Relaxed structures from a DFT study of the ligand transfer F* + SiCl2(CH3)2 → Cl* + SiFCl(CH3)2, which hands Cl to a top Al atom (originally bonded to 6 F) on α-AlF3(01-12) at its sixfold site

They can include metastable forms and reference structures, such as a clean host or a free molecule. Learned potentials proposed many of the starting structures, and made any amorphous part.

A slab (Al48C2Cl2F144H6Si), relaxed in r2SCAN+rVV10 with the first 56 atoms held:
203
Lattice="13.872 0 0 0.5614 13.8607 0 0 0 27.5" pbc="T T F"
F 6.68 0.451 6
F 13.616 0.451 6.001
F 3.353 3.916 6
F 10.285 3.914 6.001
F 6.958 7.379 6.001
F 13.898 7.383 6
F 3.633 10.847 6
F 10.57 10.849 6
F 1.965 0.369 7.363
F 8.901 0.369 7.363
F 3.991 1.794 7.396
F 10.927 1.794 7.397
F 5.574 3.834 7.363
F 12.509 3.834 7.362
F 0.663 5.26 7.395
F 7.6 5.259 7.396
F 2.246 7.3 7.363
F 9.181 7.299 7.362
F 4.272 8.725 7.396
F 11.207 8.725 7.395
F 5.854 10.765 7.363
F 12.791 10.765 7.363
F 0.944 12.19 7.396
F 7.88 12.19 7.396
Al 0.153 0.141 7.579
Al 7.089 0.141 7.579
Al 3.762 3.606 7.579
Al 10.697 3.606 7.58
Al 0.434 7.072 7.579
Al 7.37 7.071 7.579
Al 4.042 10.536 7.579
Al 10.978 10.537 7.579
Al 3.605 0.18 7.966
Al 10.541 0.18 7.967
Al 0.277 3.646 7.966
Al 7.214 3.645 7.967
Al 3.886 7.111 7.966
Al 10.822 7.111 7.965
Al 0.559 10.576 7.966
Al 7.494 10.576 7.966
F 6.93 1.913 8.076
F 13.866 1.913 8.076
F 2.002 3.298 8.083
F 8.938 3.297 8.086
F 3.603 5.378 8.076
F 10.539 5.378 8.075
F 5.611 6.763 8.085
F 12.546 6.763 8.082
F 7.211 8.843 8.075
F 14.147 8.843 8.077
F 2.283 10.227 8.084
F 9.219 10.228 8.083
F 3.883 12.308 8.076
F 10.819 12.308 8.077
F 5.891 13.693 8.084
F 12.827 13.693 8.084
F 4.14 3.34 9.424
F 11.077 3.336 9.419
F 0.813 6.801 9.423
F 7.749 6.803 9.42
F 4.426 10.268 9.418
F 1.096 13.734 9.421
F 8.028 13.734 9.424
F 11.338 10.288 9.46
F 3.291 0.608 9.614
F 10.225 0.587 9.618
F 6.897 4.07 9.615
F 13.836 4.071 9.614
F 3.572 7.535 9.615
F 10.511 7.53 9.616
F 7.199 11.006 9.616
F 14.119 11 9.614
F 5.455 0.601 10.876
F 12.392 0.594 10.867
F 0.668 2.017 10.876
F 7.6 2.017 10.879
F 2.13 4.064 10.877
F 9.063 4.063 10.873
F 4.277 5.482 10.883
F 11.213 5.475 10.874
F 5.738 7.528 10.874
F 12.677 7.522 10.881
F 0.959 8.941 10.874
F 7.887 8.947 10.878
F 2.415 10.994 10.865
F 9.355 10.999 10.941
F 4.558 12.415 10.874
F 11.49 12.403 10.943
Al 0.27 0.275 11.136
Al 7.207 0.278 11.139
Al 3.881 3.743 11.139
Al 10.817 3.739 11.132
Al 0.555 7.207 11.141
Al 7.492 7.207 11.134
Al 4.164 10.674 11.131
Al 11.106 10.663 11.22
Al 3.742 0.282 11.349
Al 0.416 3.745 11.348
Al 7.35 3.746 11.348
Al 4.025 7.212 11.349
Al 0.702 10.671 11.345
Al 7.636 10.677 11.349
Al 10.678 0.277 11.353
Al 10.962 7.202 11.351
F 3.493 2.045 11.616
F 10.427 2.044 11.601
F 5.597 3.422 11.613
F 12.535 3.419 11.609
F 7.1 5.508 11.613
F 14.041 5.508 11.616
F 2.273 6.885 11.614
F 9.205 6.877 11.609
F 3.777 8.976 11.612
F 10.709 8.952 11.629
F 12.835 10.33 11.616
F 5.881 10.352 11.6
F 7.376 12.442 11.618
F 14.324 12.436 11.61
F 2.551 13.819 11.611
F 9.482 13.825 11.619
F 6.89 0.746 12.875
F 13.834 0.752 12.867
F 3.575 4.21 12.878
F 10.504 4.199 12.867
F 7.177 7.673 12.868
F 14.124 7.673 12.881
F 3.861 11.144 12.863
F 10.854 11.059 12.982
F 4.132 0.01 13.07
F 11.079 0.045 13.066
F 0.813 3.477 13.067
F 7.735 3.466 13.068
F 4.412 6.941 13.07
F 11.354 6.905 13.067
F 1.112 10.388 13.055
F 8.004 10.402 13.069
F 1.238 12.545 14.349
F 2.119 0.64 14.424
F 9.045 0.671 14.416
F 4.262 2.147 14.415
F 11.219 2.146 14.413
F 5.726 4.1 14.432
F 12.667 4.103 14.399
F 0.94 5.614 14.422
F 7.877 5.6 14.393
F 2.403 7.569 14.435
F 9.329 7.556 14.409
F 11.477 9.026 14.419
F 4.575 9.075 14.406
F 6.009 11.049 14.393
F 12.984 11.037 14.418
F 8.15 12.552 14.444
Al 0.375 0.412 14.512
Al 7.308 0.43 14.519
Al 3.981 3.884 14.527
Al 10.924 3.875 14.512
Al 7.591 7.336 14.511
Al 0.655 7.354 14.533
Al 4.272 10.812 14.507
Al 11.241 10.775 14.724
Al 3.879 0.399 14.913
Al 10.82 0.404 14.893
Al 0.552 3.863 14.906
Al 7.495 3.864 14.909
Al 4.17 7.332 14.91
Al 11.099 7.311 14.904
Al 0.86 10.806 14.884
Al 7.761 10.787 14.879
F 5.681 0.1 15.101
F 12.627 0.08 15.095
F 0.245 2.061 15.116
F 7.171 2.07 15.141
F 9.295 3.544 15.084
F 2.354 3.562 15.1
F 3.855 5.531 15.133
F 10.792 5.509 15.118
F 5.969 7.003 15.09
F 12.904 7.019 15.115
F 0.534 9.002 15.141
F 7.446 8.981 15.12
F 2.656 10.465 15.061
F 9.523 10.477 15.095
F 4.14 12.454 15.128
F 11.024 12.508 15.069
F 3.593 0.817 16.497
F 10.547 0.828 16.485
F 0.251 4.266 16.49
F 7.229 4.298 16.492
F 10.761 7.637 16.504
F 3.904 7.759 16.495
F 7.436 11.163 16.48
F 0.693 11.276 16.471
Cl 11.822 10.464 17.047
H 8.992 12.456 17.485
H 8.549 9.395 17.685
H 10.447 13.201 18.203
C 9.662 12.458 18.346
H 9.726 8.406 18.581
C 9.183 9.349 18.57
Si 10.34 10.772 18.591
H 9.073 12.729 19.226
H 8.541 9.41 19.452
Cl 11.522 10.703 20.254

A slab (Al48C2Cl2F144H6Si), relaxed in r2SCAN+rVV10 with the first 56 atoms held:
203
Lattice="13.872 0 0 0.5614 13.8607 0 0 0 27.5" pbc="T T F"
F 6.68 0.451 6
F 13.616 0.451 6.001
F 3.353 3.916 6
F 10.285 3.914 6.001
F 6.958 7.379 6.001
F 13.898 7.383 6
F 3.633 10.847 6
F 10.57 10.849 6
F 1.965 0.369 7.363
F 8.901 0.369 7.363
F 3.991 1.794 7.396
F 10.927 1.794 7.397
F 5.574 3.834 7.363
F 12.509 3.834 7.362
F 0.663 5.26 7.395
F 7.6 5.259 7.396
F 2.246 7.3 7.363
F 9.181 7.299 7.362
F 4.272 8.725 7.396
F 11.207 8.725 7.395
F 5.854 10.765 7.363
F 12.791 10.765 7.363
F 0.944 12.19 7.396
F 7.88 12.19 7.396
Al 0.153 0.141 7.579
Al 7.089 0.141 7.579
Al 3.762 3.606 7.579
Al 10.697 3.606 7.58
Al 0.434 7.072 7.579
Al 7.37 7.071 7.579
Al 4.042 10.536 7.579
Al 10.978 10.537 7.579
Al 3.605 0.18 7.966
Al 10.541 0.18 7.967
Al 0.277 3.646 7.966
Al 7.214 3.645 7.967
Al 3.886 7.111 7.966
Al 10.822 7.111 7.965
Al 0.559 10.576 7.966
Al 7.494 10.576 7.966
F 6.93 1.913 8.076
F 13.866 1.913 8.076
F 2.002 3.298 8.083
F 8.938 3.297 8.086
F 3.603 5.378 8.076
F 10.539 5.378 8.075
F 5.611 6.763 8.085
F 12.546 6.763 8.082
F 7.211 8.843 8.075
F 14.147 8.843 8.077
F 2.283 10.227 8.084
F 9.219 10.228 8.083
F 3.883 12.308 8.076
F 10.819 12.308 8.077
F 5.891 13.693 8.084
F 12.827 13.693 8.084
F 4.144 3.337 9.418
F 0.814 6.804 9.421
F 7.748 6.806 9.423
F 4.421 10.27 9.423
F 11.358 10.267 9.418
F 1.094 13.731 9.423
F 8.03 13.733 9.422
F 11.058 3.357 9.458
F 3.293 0.604 9.616
F 10.228 0.599 9.616
F 6.917 4.075 9.616
F 13.838 4.069 9.613
F 3.571 7.538 9.614
F 10.508 7.517 9.618
F 7.179 11.003 9.613
F 14.118 11.002 9.615
F 5.459 0.599 10.879
F 12.395 0.589 10.883
F 0.678 2.01 10.874
F 7.607 2.016 10.876
F 2.132 4.062 10.867
F 9.075 4.068 10.939
F 4.276 5.484 10.874
F 11.209 5.473 10.944
F 5.735 7.531 10.874
F 12.673 7.525 10.868
F 0.949 8.947 10.878
F 7.881 8.95 10.876
F 2.412 10.994 10.877
F 9.345 10.996 10.874
F 4.559 12.412 10.883
F 11.495 12.406 10.875
Al 0.276 0.276 11.139
Al 7.212 0.278 11.136
Al 3.882 3.743 11.13
Al 0.551 7.205 11.137
Al 7.487 7.21 11.139
Al 4.162 10.673 11.139
Al 11.098 10.669 11.133
Al 10.824 3.732 11.217
Al 10.681 0.272 11.35
Al 0.42 3.74 11.347
Al 7.355 3.748 11.349
Al 4.022 7.211 11.349
Al 0.698 10.674 11.349
Al 7.632 10.677 11.347
Al 3.746 0.281 11.35
Al 10.959 7.208 11.355
F 3.497 2.044 11.613
F 10.429 2.02 11.628
F 5.599 3.421 11.597
F 12.553 3.399 11.614
F 7.095 5.513 11.616
F 14.043 5.505 11.611
F 2.27 6.888 11.611
F 9.201 6.896 11.617
F 3.775 8.975 11.616
F 10.707 8.976 11.601
F 5.879 10.353 11.612
F 12.816 10.35 11.61
F 7.381 12.44 11.614
F 14.324 12.437 11.617
F 2.555 13.814 11.615
F 9.487 13.808 11.612
F 6.908 0.747 12.873
F 13.842 0.744 12.878
F 3.575 4.211 12.861
F 7.169 7.686 12.871
F 14.117 7.68 12.87
F 3.856 11.138 12.877
F 10.79 11.132 12.869
F 10.573 4.119 12.978
F 4.14 0.009 13.07
F 0.821 3.457 13.06
F 7.724 3.465 13.064
F 4.41 6.939 13.07
F 11.363 6.978 13.065
F 1.094 10.405 13.068
F 8.018 10.402 13.067
F 11.624 13.837 13.072
F 2.129 0.641 14.418
F 4.294 2.142 14.412
F 11.193 2.09 14.431
F 5.725 4.117 14.374
F 12.695 4.095 14.441
F 0.95 5.61 14.356
F 7.877 5.624 14.396
F 2.399 7.565 14.428
F 9.328 7.607 14.401
F 4.545 9.074 14.415
F 11.502 9.076 14.418
F 6.007 11.03 14.429
F 12.951 11.035 14.404
F 1.234 12.542 14.415
F 8.154 12.54 14.392
Al 0.386 0.421 14.524
Al 7.306 0.417 14.521
F 9.051 0.627 14.469
Al 3.991 3.88 14.505
Al 0.654 7.34 14.517
Al 7.593 7.359 14.516
Al 4.264 10.811 14.525
Al 11.207 10.801 14.512
Al 10.947 3.839 14.72
Al 3.89 0.399 14.909
Al 10.833 0.372 14.902
Al 0.576 3.87 14.894
Al 7.478 3.875 14.877
Al 4.163 7.324 14.912
Al 11.095 7.33 14.9
Al 0.838 10.791 14.905
Al 7.777 10.796 14.905
F 10.742 5.571 15.05
F 5.687 0.078 15.102
F 12.635 0.077 15.101
F 0.26 2.062 15.147
F 7.157 2.064 15.126
F 2.374 3.532 15.059
F 9.235 3.537 15.089
F 3.858 5.52 15.127
F 5.966 7.025 15.093
F 12.905 7.012 15.1
F 0.528 8.991 15.121
F 7.453 9.002 15.137
F 2.639 10.488 15.101
F 9.576 10.48 15.083
F 11.079 12.438 15.126
F 4.137 12.459 15.129
F 10.56 0.698 16.523
F 3.604 0.817 16.494
F 0.42 4.342 16.482
F 7.143 4.312 16.456
F 3.879 7.738 16.496
F 10.806 7.748 16.484
F 0.544 11.207 16.489
F 7.51 11.234 16.489
Cl 11.508 3.636 17.084
H 8.72 1.495 17.645
H 8.166 3.167 17.938
C 8.723 2.325 18.349
H 11.655 0.671 18.675
Si 10.446 2.785 18.768
H 8.231 2.009 19.273
C 11.58 1.483 19.397
H 12.572 1.894 19.589
Cl 10.432 4.37 20.06
H 11.186 1.089 20.337

A slab (Al48C2Cl2F144H6Si), relaxed in r2SCAN+rVV10 with the first 56 atoms held:
203
Lattice="13.872 0 0 0.5614 13.8607 0 0 0 27.5" pbc="T T F"
F 6.68 0.451 6
F 13.616 0.451 6.001
F 3.353 3.916 6
F 10.285 3.914 6.001
F 6.958 7.379 6.001
F 13.898 7.383 6
F 3.633 10.847 6
F 10.57 10.849 6
F 1.965 0.369 7.363
F 8.901 0.369 7.363
F 3.991 1.794 7.396
F 10.927 1.794 7.397
F 5.574 3.834 7.363
F 12.509 3.834 7.362
F 0.663 5.26 7.395
F 7.6 5.259 7.396
F 2.246 7.3 7.363
F 9.181 7.299 7.362
F 4.272 8.725 7.396
F 11.207 8.725 7.395
F 5.854 10.765 7.363
F 12.791 10.765 7.363
F 0.944 12.19 7.396
F 7.88 12.19 7.396
Al 0.153 0.141 7.579
Al 7.089 0.141 7.579
Al 3.762 3.606 7.579
Al 10.697 3.606 7.58
Al 0.434 7.072 7.579
Al 7.37 7.071 7.579
Al 4.042 10.536 7.579
Al 10.978 10.537 7.579
Al 3.605 0.18 7.966
Al 10.541 0.18 7.967
Al 0.277 3.646 7.966
Al 7.214 3.645 7.967
Al 3.886 7.111 7.966
Al 10.822 7.111 7.965
Al 0.559 10.576 7.966
Al 7.494 10.576 7.966
F 6.93 1.913 8.076
F 13.866 1.913 8.076
F 2.002 3.298 8.083
F 8.938 3.297 8.086
F 3.603 5.378 8.076
F 10.539 5.378 8.075
F 5.611 6.763 8.085
F 12.546 6.763 8.082
F 7.211 8.843 8.075
F 14.147 8.843 8.077
F 2.283 10.227 8.084
F 9.219 10.228 8.083
F 3.883 12.308 8.076
F 10.819 12.308 8.077
F 5.891 13.693 8.084
F 12.827 13.693 8.084
F 4.139 3.34 9.424
F 11.078 3.337 9.418
F 0.813 6.801 9.423
F 7.749 6.802 9.42
F 4.426 10.267 9.417
F 1.096 13.734 9.421
F 8.027 13.735 9.425
F 11.339 10.287 9.459
F 3.293 0.607 9.615
F 10.227 0.588 9.618
F 6.897 4.069 9.615
F 13.838 4.071 9.615
F 3.572 7.534 9.615
F 10.51 7.531 9.615
F 7.198 11.005 9.616
F 14.117 11 9.613
F 5.455 0.6 10.879
F 12.393 0.595 10.868
F 0.669 2.017 10.877
F 7.6 2.017 10.88
F 2.131 4.064 10.879
F 9.063 4.063 10.872
F 4.276 5.481 10.884
F 11.213 5.477 10.872
F 5.738 7.526 10.874
F 12.676 7.522 10.881
F 0.958 8.941 10.874
F 7.886 8.946 10.876
F 2.413 10.992 10.862
F 9.355 10.999 10.937
F 4.558 12.414 10.875
F 11.491 12.403 10.941
Al 0.271 0.275 11.136
Al 7.208 0.277 11.142
Al 3.881 3.742 11.14
Al 10.817 3.74 11.132
Al 0.555 7.207 11.14
Al 7.492 7.206 11.134
Al 4.163 10.674 11.129
Al 11.105 10.664 11.218
Al 0.416 3.745 11.349
Al 7.351 3.745 11.349
Al 4.025 7.211 11.35
Al 0.701 10.672 11.345
Al 7.636 10.677 11.349
Al 3.743 0.281 11.351
Al 10.679 0.278 11.354
Al 10.962 7.204 11.351
F 3.493 2.044 11.617
F 10.428 2.045 11.6
F 5.597 3.422 11.613
F 12.535 3.421 11.61
F 7.1 5.507 11.612
F 14.041 5.508 11.617
F 2.273 6.885 11.615
F 9.205 6.877 11.609
F 3.777 8.974 11.612
F 10.709 8.953 11.629
F 12.833 10.332 11.617
F 5.879 10.351 11.598
F 7.377 12.441 11.618
F 14.325 12.437 11.611
F 2.552 13.818 11.611
F 9.483 13.824 11.618
F 6.894 0.747 12.878
F 13.839 0.753 12.868
F 3.577 4.207 12.879
F 10.505 4.207 12.864
F 7.178 7.67 12.868
F 14.122 7.674 12.88
F 3.849 11.142 12.859
F 10.85 11.061 12.981
F 4.13 0.008 13.072
F 11.081 0.038 13.064
F 0.813 3.477 13.069
F 7.735 3.467 13.069
F 4.413 6.941 13.071
F 11.351 6.911 13.069
F 1.107 10.389 13.057
F 8.014 10.396 13.064
F 6.005 11.047 14.344
F 2.122 0.636 14.433
F 9.049 0.67 14.413
F 4.262 2.143 14.422
F 11.223 2.148 14.379
F 5.726 4.097 14.436
F 12.669 4.105 14.406
F 0.942 5.614 14.423
F 7.875 5.601 14.396
F 2.403 7.57 14.43
F 9.328 7.555 14.424
F 11.465 9.03 14.43
F 4.573 9.072 14.414
F 12.979 11.032 14.427
F 1.236 12.543 14.356
F 8.153 12.55 14.428
Al 0.377 0.413 14.514
Al 7.313 0.426 14.524
Al 3.983 3.881 14.528
Al 10.925 3.872 14.507
Al 7.588 7.338 14.513
Al 0.656 7.354 14.53
Al 4.273 10.811 14.501
Al 11.23 10.783 14.722
Al 3.885 0.393 14.917
Al 10.823 0.411 14.893
Al 0.554 3.863 14.908
Al 7.498 3.861 14.91
Al 4.169 7.329 14.911
Al 11.098 7.309 14.907
Al 0.858 10.804 14.886
Al 7.75 10.796 14.874
F 5.685 0.096 15.099
F 12.63 0.082 15.095
F 0.249 2.062 15.121
F 7.175 2.068 15.143
F 9.297 3.542 15.083
F 2.355 3.562 15.102
F 3.855 5.529 15.131
F 10.793 5.508 15.116
F 5.967 7.004 15.095
F 12.905 7.021 15.112
F 0.535 9 15.144
F 7.444 8.984 15.114
F 2.655 10.466 15.059
F 9.515 10.489 15.107
F 4.145 12.449 15.129
F 11.033 12.514 15.075
F 3.603 0.801 16.504
F 10.563 0.879 16.471
F 0.254 4.27 16.494
F 7.231 4.296 16.494
F 10.777 7.626 16.515
F 3.894 7.748 16.497
F 7.368 11.174 16.456
F 0.694 11.267 16.478
Cl 11.819 10.461 17.054
H 8.409 9.593 17.661
Cl 9.603 12.597 18.333
H 9.568 8.439 18.376
C 9.087 9.411 18.492
Si 10.356 10.728 18.61
H 8.498 9.419 19.413
C 11.427 10.677 20.107
H 12.203 11.441 20.063
H 11.902 9.698 20.201
H 10.818 10.853 20.996

A slab (Al48ClF143), relaxed in r2SCAN+rVV10 with the first 56 atoms held:
192
Lattice="13.872 0 0 0.5614 13.8607 0 0 0 27.5" pbc="T T F"
F 6.68 0.451 6
F 13.616 0.451 6.001
F 3.353 3.916 6
F 10.285 3.914 6.001
F 6.958 7.379 6.001
F 13.898 7.383 6
F 3.633 10.847 6
F 10.57 10.849 6
F 1.965 0.369 7.363
F 8.901 0.369 7.363
F 3.991 1.794 7.396
F 10.927 1.794 7.397
F 5.574 3.834 7.363
F 12.509 3.834 7.362
F 0.663 5.26 7.395
F 7.6 5.259 7.396
F 2.246 7.3 7.363
F 9.181 7.299 7.362
F 4.272 8.725 7.396
F 11.207 8.725 7.395
F 5.854 10.765 7.363
F 12.791 10.765 7.363
F 0.944 12.19 7.396
F 7.88 12.19 7.396
Al 0.153 0.141 7.579
Al 7.089 0.141 7.579
Al 3.762 3.606 7.579
Al 10.697 3.606 7.58
Al 0.434 7.072 7.579
Al 7.37 7.071 7.579
Al 4.042 10.536 7.579
Al 10.978 10.537 7.579
Al 3.605 0.18 7.966
Al 10.541 0.18 7.967
Al 0.277 3.646 7.966
Al 7.214 3.645 7.967
Al 3.886 7.111 7.966
Al 10.822 7.111 7.965
Al 0.559 10.576 7.966
Al 7.494 10.576 7.966
F 6.93 1.913 8.076
F 13.866 1.913 8.076
F 2.002 3.298 8.083
F 8.938 3.297 8.086
F 3.603 5.378 8.076
F 10.539 5.378 8.075
F 5.611 6.763 8.085
F 12.546 6.763 8.082
F 7.211 8.843 8.075
F 14.147 8.843 8.077
F 2.283 10.227 8.084
F 9.219 10.228 8.083
F 3.883 12.308 8.076
F 10.819 12.308 8.077
F 5.891 13.693 8.084
F 12.827 13.693 8.084
F 4.138 3.343 9.424
F 11.077 3.342 9.427
F 0.811 6.805 9.422
F 7.748 6.804 9.419
F 4.416 10.274 9.427
F 11.369 10.258 9.409
F 1.092 13.746 9.445
F 8.006 13.753 9.435
F 3.289 0.594 9.623
F 10.257 0.619 9.608
F 6.906 4.056 9.619
F 13.833 4.057 9.617
F 3.569 7.536 9.616
F 10.507 7.521 9.615
F 7.174 10.997 9.609
F 14.124 11.001 9.618
F 9.355 10.987 10.844
F 5.45 0.605 10.883
F 12.408 0.6 10.901
F 0.665 2.011 10.937
F 7.611 2.011 10.935
F 2.124 4.063 10.869
F 9.068 4.06 10.883
F 4.271 5.486 10.888
F 11.203 5.469 10.907
F 5.733 7.535 10.871
F 12.67 7.523 10.877
F 0.951 8.948 10.881
F 7.891 8.945 10.863
F 2.411 10.994 10.898
F 4.559 12.415 10.896
F 11.527 12.402 10.869
Al 3.878 3.744 11.142
Al 10.813 3.728 11.146
Al 0.552 7.211 11.138
Al 7.485 7.212 11.134
Al 4.169 10.676 11.146
Al 11.102 10.663 11.114
Al 0.279 0.271 11.179
Al 7.199 0.271 11.186
Al 10.686 0.267 11.332
Al 10.955 7.203 11.35
Al 7.64 10.673 11.335
Al 3.753 0.284 11.373
Al 7.35 3.747 11.357
Al 0.414 3.752 11.351
Al 4.023 7.216 11.353
Al 0.697 10.674 11.356
F 9.502 13.742 11.52
F 3.489 2.048 11.62
F 10.441 2.026 11.61
F 5.593 3.429 11.614
F 12.532 3.424 11.618
F 7.094 5.518 11.6
F 14.033 5.515 11.608
F 2.268 6.89 11.615
F 9.201 6.887 11.614
F 3.771 8.978 11.619
F 10.71 8.966 11.6
F 5.885 10.337 11.608
F 12.815 10.339 11.605
F 7.372 12.419 11.603
F 14.319 12.433 11.627
F 2.556 13.821 11.648
F 10.796 11.124 12.84
F 6.844 0.674 12.913
F 10.5 4.143 12.909
F 3.549 4.21 12.875
F 7.176 7.699 12.866
F 14.114 7.684 12.874
F 3.869 11.151 12.881
F 13.832 0.701 12.962
F 8.067 10.4 13.044
F 4.146 0.023 13.102
F 11.162 0.027 13.067
F 0.802 3.511 13.07
F 7.756 3.537 13.069
F 11.343 6.915 13.067
F 4.418 6.955 13.073
F 1.046 10.4 13.087
F 9.054 0.918 13.712
F 5.709 4.149 14.344
F 11.505 9.06 14.322
F 6.051 11.054 14.349
F 8.283 12.565 14.334
F 4.279 2.166 14.449
F 12.618 4.014 14.422
F 0.913 5.624 14.404
F 7.855 5.663 14.398
F 2.4 7.571 14.408
F 9.336 7.585 14.417
F 4.568 9.096 14.424
F 1.17 12.532 14.399
F 2.169 0.574 14.542
Al 3.98 3.901 14.523
Al 0.658 7.364 14.521
Al 7.585 7.397 14.52
Al 4.307 10.834 14.523
Al 11.184 10.78 14.485
F 12.912 11.042 14.53
Al 0.432 0.414 14.615
Al 7.503 0.469 14.595
Al 10.875 3.909 14.576
Al 10.428 0.395 14.739
F 11.015 2.13 14.728
Al 0.551 3.886 14.9
Al 7.444 3.93 14.896
Al 4.167 7.348 14.917
Al 11.105 7.353 14.896
Al 0.853 10.793 14.934
Al 7.806 10.848 14.865
Al 4.01 0.399 14.963
F 10.905 12.463 14.956
F 5.816 0.119 15.134
F 0.311 2.1 15.087
F 7.216 2.146 15.077
F 2.353 3.598 15.105
F 3.863 5.548 15.135
F 12.904 7.044 15.094
F 5.964 7.065 15.109
F 0.541 9 15.144
F 7.465 9.04 15.115
F 9.589 10.428 15.095
F 2.662 10.523 15.067
F 9.242 3.686 15.163
F 10.824 5.559 15.156
F 4.236 12.456 15.181
Cl 12.472 0.07 15.934
F 8.992 0.419 15.882
F 7.51 11.293 16.437
F 3.723 0.821 16.545
F 0.223 4.302 16.476
F 7.089 4.354 16.466
F 3.851 7.771 16.492
F 10.832 7.828 16.465
F 0.636 11.188 16.532

A slab (Al48C2Cl2F144H6Si), relaxed in r2SCAN+rVV10 with the first 56 atoms held:
203
Lattice="13.872 0 0 0.5614 13.8607 0 0 0 27.5" pbc="T T F"
F 6.68 0.451 6
F 13.616 0.451 6.001
F 3.353 3.916 6
F 10.285 3.914 6.001
F 6.958 7.379 6.001
F 13.898 7.383 6
F 3.633 10.847 6
F 10.57 10.849 6
F 1.965 0.369 7.363
F 8.901 0.369 7.363
F 3.991 1.794 7.396
F 10.927 1.794 7.397
F 5.574 3.834 7.363
F 12.509 3.834 7.362
F 0.663 5.26 7.395
F 7.6 5.259 7.396
F 2.246 7.3 7.363
F 9.181 7.299 7.362
F 4.272 8.725 7.396
F 11.207 8.725 7.395
F 5.854 10.765 7.363
F 12.791 10.765 7.363
F 0.944 12.19 7.396
F 7.88 12.19 7.396
Al 0.153 0.141 7.579
Al 7.089 0.141 7.579
Al 3.762 3.606 7.579
Al 10.697 3.606 7.58
Al 0.434 7.072 7.579
Al 7.37 7.071 7.579
Al 4.042 10.536 7.579
Al 10.978 10.537 7.579
Al 3.605 0.18 7.966
Al 10.541 0.18 7.967
Al 0.277 3.646 7.966
Al 7.214 3.645 7.967
Al 3.886 7.111 7.966
Al 10.822 7.111 7.965
Al 0.559 10.576 7.966
Al 7.494 10.576 7.966
F 6.93 1.913 8.076
F 13.866 1.913 8.076
F 2.002 3.298 8.083
F 8.938 3.297 8.086
F 3.603 5.378 8.076
F 10.539 5.378 8.075
F 5.611 6.763 8.085
F 12.546 6.763 8.082
F 7.211 8.843 8.075
F 14.147 8.843 8.077
F 2.283 10.227 8.084
F 9.219 10.228 8.083
F 3.883 12.308 8.076
F 10.819 12.308 8.077
F 5.891 13.693 8.084
F 12.827 13.693 8.084
F 4.144 3.339 9.421
F 11.074 3.341 9.424
F 0.812 6.799 9.419
F 7.748 6.805 9.424
F 4.423 10.266 9.422
F 11.355 10.269 9.421
F 8.033 13.735 9.421
F 1.077 13.75 9.453
F 3.299 0.606 9.614
F 10.246 0.605 9.62
F 6.899 4.071 9.615
F 13.834 4.059 9.615
F 3.574 7.534 9.616
F 10.508 7.533 9.615
F 7.18 10.999 9.615
F 14.115 10.999 9.612
F 5.466 0.603 10.87
F 12.4 0.598 10.941
F 0.667 2.009 10.922
F 7.605 2.019 10.882
F 2.13 4.06 10.865
F 9.063 4.067 10.875
F 4.276 5.482 10.882
F 11.208 5.482 10.886
F 5.738 7.529 10.881
F 12.671 7.526 10.878
F 0.947 8.938 10.861
F 7.883 8.947 10.883
F 2.414 10.986 10.871
F 9.344 10.992 10.875
F 4.571 12.407 10.875
F 11.495 12.412 10.886
Al 7.212 0.278 11.137
Al 3.879 3.74 11.136
Al 10.815 3.742 11.141
Al 0.553 7.204 11.133
Al 7.489 7.208 11.14
Al 4.163 10.672 11.138
Al 11.098 10.673 11.136
Al 0.282 0.268 11.207
Al 3.753 0.277 11.346
Al 0.416 3.741 11.348
Al 7.351 3.747 11.349
Al 0.698 10.666 11.34
Al 7.631 10.677 11.349
Al 10.682 0.281 11.36
Al 4.024 7.21 11.352
Al 10.959 7.211 11.351
F 3.5 2.042 11.614
F 10.423 2.046 11.617
F 5.597 3.424 11.613
F 12.531 3.426 11.614
F 7.101 5.511 11.616
F 14.037 5.508 11.603
F 2.271 6.885 11.611
F 9.205 6.888 11.613
F 3.776 8.973 11.616
F 10.708 8.974 11.613
F 5.879 10.349 11.614
F 12.813 10.341 11.604
F 7.383 12.44 11.613
F 14.322 12.416 11.624
F 2.575 13.796 11.61
F 9.487 13.816 11.604
F 6.92 0.744 12.878
F 3.566 4.213 12.871
F 10.495 4.205 12.878
F 7.184 7.674 12.88
F 14.121 7.67 12.87
F 3.857 11.138 12.878
F 10.779 11.138 12.869
F 13.898 0.685 12.955
F 1.101 10.347 13.047
F 4.185 0.004 13.055
F 11.023 0.011 13.086
F 0.826 3.499 13.058
F 7.742 3.479 13.07
F 4.412 6.94 13.074
F 11.342 6.938 13.073
F 8.013 10.403 13.071
F 2.17 0.658 14.34
F 1.242 12.485 14.331
F 4.285 2.159 14.404
F 5.726 4.119 14.407
F 12.66 4.12 14.361
F 0.939 5.608 14.392
F 7.872 5.613 14.421
F 2.398 7.56 14.428
F 9.335 7.563 14.435
F 4.541 9.076 14.415
F 11.482 9.071 14.412
F 6.003 11.027 14.446
F 12.942 11.019 14.361
F 8.149 12.537 14.402
Al 7.309 0.414 14.53
F 9.053 0.626 14.498
F 11.193 2.151 14.451
Al 3.983 3.89 14.515
Al 10.917 3.886 14.525
Al 0.656 7.348 14.519
Al 7.591 7.35 14.528
Al 4.257 10.817 14.53
Al 11.203 10.808 14.511
Al 0.44 0.367 14.678
Al 3.885 0.407 14.88
Al 10.835 0.387 14.928
Al 0.543 3.865 14.882
Al 7.484 3.867 14.908
Al 4.164 7.332 14.916
Al 11.102 7.329 14.915
Al 0.836 10.79 14.861
Al 7.775 10.794 14.913
F 5.685 0.093 15.103
F 12.601 0.065 15.055
F 0.23 2.103 15.07
F 7.172 2.068 15.119
F 2.352 3.564 15.097
F 9.285 3.569 15.102
F 3.855 5.53 15.134
F 10.798 5.528 15.14
F 5.963 7.027 15.101
F 12.9 7.025 15.084
F 0.528 8.992 15.122
F 7.465 8.994 15.136
F 2.634 10.483 15.109
F 9.574 10.481 15.083
F 4.131 12.469 15.122
F 11.08 12.438 15.15
F 0.489 11.203 16.443
F 0.865 0.059 16.46
F 3.607 0.841 16.47
F 10.596 0.784 16.533
F 7.182 4.268 16.494
F 3.879 7.745 16.501
F 10.829 7.752 16.5
F 7.517 11.216 16.5
Cl 14.003 4.42 16.929
H 12.349 0.139 18.183
H 13.366 12.284 18.246
Si 1.462 13.722 18.15
H 2.545 1.638 18.407
Cl 2.793 12.212 18.43
H 0.889 2.273 18.509
C 13.618 13.28 18.606
C 1.544 1.447 18.792
H 13.513 13.301 19.693
H 1.589 1.404 19.883
